First-principles data

According to r²SCAN, Nb on Ga's site in zinc-blende GaP [F-43m] (remark: this charge state isn't settled) has a Q$_{Bader}$(Nb), q = -1 of 1.21 e.